First-principles data

| Compound | Symmetry | Case | Theory | Result |
|---|---|---|---|---|
| NaCaYMgCo3Si3 | P4/nmm | - | r²SCAN+rVV10 | mean surface energy of the equilibrium shape 0.63 J/m²; share of the equilibrium shape on its main form of face 73 %; flatness of the equilibrium shape 5.26; elongation of the equilibrium shape 1; sphericity of the equilibrium shape 0.60; formation energy of a 5 nm particle -0.370 eV per atom |
| Ti6TlB11 | R-3m | - | r2SCAN | mean surface energy of the equilibrium shape 0.73 J/m²; share of the equilibrium shape on its main form of face 85 %; flatness of the equilibrium shape 11.64; elongation of the equilibrium shape 1 |
| LiZnBe2AlS5 | Cmc2_1 | - | r²SCAN+rVV10 | mean surface energy of the equilibrium shape 0.57 J/m²; share of the equilibrium shape on its main form of face 42 %; flatness of the equilibrium shape 1.98; formation energy of a 5 nm particle -1.148 eV per atom |
| Mg2V5B12 | R-3m | - | PBEsol | mean surface energy of the equilibrium shape 1.77 J/m²; share of the equilibrium shape on its main form of face 56 %; flatness of the equilibrium shape 3.01; elongation of the equilibrium shape 1; formation energy of a 5 nm particle -0.485 eV per atom |
| PbGd4Se3 | I4/mmm | - | r²SCAN+rVV10 | mean surface energy of the equilibrium shape 0.73 J/m²; flatness of the equilibrium shape 1; elongation of the equilibrium shape 1.07; formation energy of a 5 nm particle -1.548 eV per atom |
| CsIr2As2 | I4/mmm | face: (0 0 1) | r2SCAN | mean surface energy of the equilibrium shape 0.58 J/m²; share of the equilibrium shape on its main form of face 48 %; flatness of the equilibrium shape 2.44; elongation of the equilibrium shape 1; sphericity of the equilibrium shape 0.82; formation energy of a 5 nm particle -0.441 eV per atom |
| K2Pd5AlAs2 | I4/mmm | - | r2SCAN | mean surface energy of the equilibrium shape 0.20 J/m²; share of the equilibrium shape on its main form of face 83 %; flatness of the equilibrium shape 9.05; elongation of the equilibrium shape 1; sphericity of the equilibrium shape 0.46 |
| Li3AlN2 | Ia-3 | - | r²SCAN+rVV10 | mean surface energy of the equilibrium shape 1.28 J/m²; flatness of the equilibrium shape 1; elongation of the equilibrium shape 1; formation energy of a 5 nm particle -0.926 eV per atom |